Simulation summary

Crystal, Symmetry, System, Method, Remark, Result
KBS2O8, I-4, -, r2SCAN, -, density 2.57 g/cm³; energy above competing phases 58 meV/atom; cohesive energy 4.69 eV/atom
KPd2AlO6, P-31m, -, r2SCAN+rVV10, -, density 4.27 g/cm³; energy above competing phases -2 meV/atom; cohesive energy 4.55 eV/atom
MgS4, C2, -, a fit to the RPA's screening (on r2SCAN's bands), -, inverse range of the screening 1.23 Å⁻¹
CsBaBr3, R3c, -, HSEsol, -, calculated band gap 5.66 eV
TaVSi, P4/nmm, (111) surface, r2SCAN, -, surface energy 2.36 J/m²
B1 TbTe, -, -, r2SCAN+rVV10, 4f moments left out, net magnetic moment 0.00 μB per atom
ZnB2P2S, Cc, -, r2SCANh, -, volume 13.9 Å³ per atom
cotunnite (PbCl2), Pnma, -, r2SCAN+rVV10, -, net magnetic moment 0.00 μB per atom